[PBEsol] polar orthorhombic (Pca2_1) HfO2, Ca on 3.12% of cation sites, compensating O vacancies on 1.56% of O sites, uncompensated O vacancies on 1.56% of O sites, fully relaxed, one Hf31CaO62 SQS, uniform shift-across (SA) switching path through Pbcm, O passing through the cation planes (remark: not checked against measurements): transition-state energy for polarization switching, relative to the initial polar state = 161.9 meV per formula unit, end-point energy difference of the switching path (final minus initial) at fixed dopant arrangement = 8.3 meV per formula unit, Ps = ΔP/2 along the c axis = 66.2 μC/cm2